When a F-on-Si substitution in vanadium disilicide (VSi2) [P6222] is calculated with RPBE (remark: not checked against measurements), the formation energy relative to that of F's most stable site (extreme V-rich limit, where a native defect costs no energy) is 0.00 eV, the formation energy relative to that of F's most stable site (extreme Si-rich limit, where a native defect costs no energy) is 2.63 eV and the formation energy relative to that of F's most stable site (chemical potentials midway between their two extremes) is 0.20 eV.

We ran optB88-vdW//r²SCAN+rVV10 on the reaction [C7H18NO2Si]* + Ru(tmm)(CO)3 → [C7H18NO2Si]Ru(tmm)(CO)2* + CO (Ru(tmm)(CO)3 = tricarbonyl(trimethylenemethane)ruthenium) at a full inhibitor layer of (3-aminopropyl)triethoxysilane (bound by APTES + H* → SiC7H18NO2* + C2H6O; 1.4 per nm²) on a-SiO2 with an OH site density of 4.1 sites/nm² (1.45 nm² supercell) (remark: not checked against measurements; one patch of a glass that a learned potential made; other bonds change too; the slab has a lower form) and found that its reaction energy (from the separated reactants to the adsorbed products) is 0.04 eV and its reaction energy (from the separated reactants to the separated products) is 0.05 eV.

We ran DFT (r2SCAN) on a Ga atom (bonded to 4 O; to 5 O without the defect; 2.67 Å from the defect) at interstitial H (charge +1; as a hydroxyl; nearest metals Ga at 2.4 Å, Ga at 2.4 Å, Ga at 2.7 Å, Ga at 2.8 Å and Ga at 3.2 Å) in amorphous In-Ga-Zn oxide (In:Ga:Zn = 1:2:1) (remark: such values missed their lab check; a learned potential made the glass; includes a lasting rearrangement of the glass; the sign means little, as η is near 1) and found that its quadrupole coupling C_Q of ⁷¹Ga is -14.5 MHz and its field-gradient asymmetry η is 0.90.

We ran DFT (PBEsol) on randomly distributed Ti_Al substitutional defects in titanium trialuminide (Al3Ti) [I4/mmm] (DO22 structure, 12.0 defects/100 lattice sites = 16% of Al positions) and found that its density of states at the Fermi level is 0.74 states/(eV atom).

We ran DFT (r2SCAN) on the Σ3 (11-1)/(-1-15)[1-10] asymmetric tilt grain boundary in rock-salt MgO and found that its shortest Mg-Mg distance is 2.73 Å, its shortest Mg-O distance is 1.89 Å and its shortest O-O distance is 2.77 Å.

When a slab model of the tetragonal HfO2 (100) surface (P42/nmc, free-standing, 12 cation layers) (orientation given in the axes of a 3.6 × 3.6 × 5.2 Å cell, both faces clean) is calculated with r²SCAN on r²SCAN+rVV10 geometries (remark: not checked against measurements; it may have no barrier to the lower form; only metastable), the surface energy (mean of both faces) is 1.57 J/m2, the energy relative to the bulk monoclinic (P21/c) phase is 448.7 meV per cation and the magnitude of the difference between its faces' vacuum levels is 0.97 eV.

When anatase TiO2 with 1 Ca for Ti and 1 O vacancy in 12 formula units (lowest arrangement found, stress-free, space group Cm, the ideal anatase cell's axes a ≤ b) is calculated with DFT-LDA (remark: not checked against measurements), the lattice constant a is 3.733 Å, the lattice constant b is 3.735 Å, the lattice constant c is 9.833 Å, the volume per formula unit is 34.28 Å³ and the largest deviation of a cell angle from 90° is 0.3 degrees.

When the reaction Ru(PhEt)(Et-chd) → Ru(PhEt)* + Et-chd* (Ru(PhEt)(Et-chd) = (1-ethyl-1,4-cyclohexadiene)(ethylbenzene)ruthenium) at a full inhibitor layer of pyridine (bound by pyridine → C5H4N* + ½ H2; 4.5 per nm²), less one molecule per cell, on TiN(100) (clean surface) (1.78 nm² supercell, gas pressure 10 Pa) is calculated with transition-state theory on rev-vdW-DF2//r²SCAN+rVV10 (remark: not checked against measurements; from a constrained structure, not a true saddle; its electronic state is in doubt; the final products' energy is unknown; with estimated vibrations), the log10 of the net rate per site in s⁻¹, ignoring competing reactions (150 °C) is -50.8, the log10 of the net rate per site in s⁻¹, ignoring competing reactions (250 °C) is -41.4 and the log10 of the net rate per site in s⁻¹, ignoring competing reactions (350 °C) is -34.9.

When gaseous InMe3(OH2) (name: aquatrimethylindium) is calculated with ωB97M-V//ωB97X-D3(BJ) (remark: not checked against measurements), the vertical ionization energy is 8.70 eV, the adiabatic ionization energy is 7.55 eV, the adiabatic electron affinity (the anion is in loosely held pieces) is 0.15 eV and the anion vertical detachment energy (the anion is in loosely held pieces) is 1.36 eV.

When interstitial hydrogen near the interface between amorphous SiO2 and the underlying amorphous InGaZnO4 (within amorphous InGaZnO4, 1.9 Å off interface 2, attached to 1 O in charge state q = +1, to 1 Zn in charge state q = -1) is calculated with DFT (r2SCAN) (remark: one site in one model; one charge is only metastable; the glass itself may hold the carrier; the H stays a proton, with its electrons on the stack's own atoms; the same calculation in HSE06 missed its lab check), the transition level above valence band of amorphous InGaZnO4 (0/-1) is 1.76 eV.

We ran RPBE on rescaled r²SCAN geometries on an isolated [110] wire in vacuum, 0.44 nm in diameter, of rhodium silicide (RhSi) [P213] (8 atoms/cell, cell formula Rh4Si4) (remark: this method missed its lab check on elements' work functions; partly reconstructed from the ideal cut) and found that its work function is 4.11 eV.

When an ordered monolayer of the thiol C4H10S (R-SH → RS* + ½ H2, R = butyl) on clean platinum (111) surface (surface density 3.75 molecules per nm², 1 in each cell) is calculated with rev-vdW-DF2 (remark: not checked against measurements), the reaction energy per molecule (from the uncoated surface and the gas, negative if favourable) is -1.86 eV, the reaction energy per area (from the uncoated surface and the gas, negative if favourable) is -7.0 eV/nm² and the work function of the uncoated surface is 5.97 eV.

When zincblende GaN with 8.33% Sc cation substitution (zero stress, one Ga44Sc4N48 special quasirandom structure (SQS)) is calculated with r²SCAN+rVV10, the volume per cation site is 23.10 Å³.

When the etch step (*Si)SiH2Cl → *SiH + SiHCl(g) (SiHCl leaving) on Si(111) with one H on each top Si atom (1.15 nm² surface cell) is calculated with rev-vdW-DF2//r²SCAN+rVV10 (remark: r2SCAN+rVV10 missed its lab check on desorption), the reaction energy (to the separated products) is 2.26 eV.

We ran harmonic transition-state theory on optB88-vdW//rev-vdW-DF2 on SiCH3(ads) → CH3(ads) + Si(ads) on Si-terminated Mo3Si(110) (remark: the same calculation in rev-vdW-DF2 missed its lab check on barriers) and found that its log10 of the forward rate constant in s⁻¹ (200 °C) is 1.0, its log10 of the forward rate constant in s⁻¹ (300 °C) is 2.9, its log10 of the forward rate constant in s⁻¹ (400 °C) is 4.3 and its log10 of the backward rate constant in s⁻¹ (300 °C, per site at unit coverages) is 4.0.

When the aqueous equilibrium [Y(HO2)(H2O)6]²⁺ ⇌ [Y(HO2)(OH)(H2O)5]⁺ + H⁺ (ligand, in any protonation state: peroxide) is calculated with PBE0-D3(BJ)/SMD//B3LYP-D4 with no outer waters and a literature proton hydration energy (remark: the same calculation in ωB97M-V/SMD missed its lab check; the method's mean absolute error on like measurements is 4.1 log units), the pKa at 25 °C is 11.0.